DFT results

PBEsol gives a (0001) film of AgAu₂ (t_film ≈ 14 Å, surface ∥ parent {111}_cubic, outermost Au → Pd) a workfunction of 5.33 eV.

PBEsol gives the (100) facet of WTa [#65] (slab thickness = 4.9 Å) a workfunction of 3.10 eV.

LDA predicts that the (112̄0) facet of TaTiHfN₃ [#156] (slab thickness = 6.1 Å) has a workfunction of 3.69 eV.

PBE gives a (100) film of Y3Au2 (about 8 Å thick, with Cu for the outermost Au) a workfunction of 3.33 eV.

r2SCAN predicts that the (010) facet of PtTiSi [#62] (slab thickness = 7.6 Å) has a workfunction of 4.72 eV.

rev-vdW-DF2 predicts that the (110) facet of MoGeSi [#107] (slab thickness = 9.2 Å) has a workfunction of 4.54 eV.

rev-vdW-DF2 predicts that a sheet of WMoO6 [Amm2] (3 layers) (remark: doubtful) has a workfunction of 8.91 eV.

rev-vdW-DF2 gives a sheet of SnPbO₂ [#99] (4 layers thick) (remark: doubtful) a workfunction of 2.25 eV.

PBEsol+D3 gives a (111) film of indium (roughly 10 Å in thickness, outermost In sites occupied by Pb) a workfunction of 3.64 eV.

PBE predicts that the (110) surface of B2 TiCo [Pm-3m] (10.5 Å film) has a workfunction of 4.09 eV.

PBE+SOC gives the (0001) surface of rhombohedral Sb [R-3m] (11.0 Å film) a workfunction of 4.37 eV. When Sb (rhombohedral, R-3m) is measured, the work function is 4.6 eV.

r2SCAN gives the (100) surface of RuB2 [Pmmn] (5.7 Å film) a workfunction of 5.07 eV.

PBE predicts that the (110) facet of β-brass (ZnCu) [#221] (slab thickness = 12.5 Å) has a workfunction of 4.61 eV.

LDA gives the (110) facet of AlCoFeV [#216] (slab thickness = 5.9 Å) a workfunction of 4.98 eV.

PBE predicts that the (110) facet of Heusler Pd₂LiGe [#225] (slab thickness = 4.2 Å) has a workfunction of 3.82 eV.

PBE gives a (001) film of tantalum disilicide (roughly 9 Å in thickness, outermost Ta sites occupied by Nb) a workfunction of 4.13 eV.

PBEsol gives the (010) facet of Pt₂Mo [#71] (slab thickness = 5.9 Å) a workfunction of 4.93 eV.

PBE predicts that the (112̄0) facet of TiHf₃C₄ [#166] (slab thickness = 8.0 Å) has a workfunction of 3.71 eV.

PBEsol gives the (001) facet of ReMo₂ [#69] (slab thickness = 13.2 Å) a workfunction of 4.84 eV.

LDA gives the (11-20) surface of Pb5Se4Te [R-3m] (6.5 Å film) a workfunction of 4.57 eV.

r2SCAN+rVV10 predicts that the (010) surface of PdAuSn8 [C222] (5.8 Å film) has a workfunction of 4.27 eV.

MS2 predicts that the (110) surface of Hf2Ta3 [C2/m] (8.8 Å film) has a workfunction of 4.09 eV.

PBE predicts that the (110) facet of niobium phosphide [#109] (slab thickness = 5.9 Å) has a workfunction of 3.83 eV.

PBEsol gives a (001) film of Si (about 10 Å thick, with Ge for the outermost Si) a workfunction of 4.15 eV.

r2SCAN gives the (001) facet of fcc zirconium (slab thickness = 11.3 Å) a workfunction of 3.80 eV. Experiment gives Zr (phase not stated) a work function of 4.12 eV (Richardson value, thermionic emission).

PBE predicts that the (010) facet of NbTaP₂ [#7] (slab thickness = 4.7 Å) has a workfunction of 4.75 eV.

PBEsol gives the (010) facet of Ti₂BC [#11] (slab thickness = 9.1 Å) a workfunction of 3.90 eV.

vdW-DF-cx predicts that the (110) facet of CsCl-type NiBe (slab thickness = 7.3 Å) has a workfunction of 5.17 eV.

LDA predicts that a (100) film of CuTi (roughly 8 Å in thickness, outermost Cu sites occupied by Ag) has a workfunction of 4.05 eV.

r2SCAN predicts that Cl substituting for Se in a sheet of HfNbSeSTe2 (1 in 6) has a workfunction of 4.93 eV.

PBE gives the (100) facet of InSc₄N₅ [#12] (slab thickness = 9.2 Å) a workfunction of 3.12 eV.

PBE predicts that the (112̄0) facet of TiMnSb₂ [#164] (slab thickness = 8.0 Å) has a workfunction of 4.42 eV.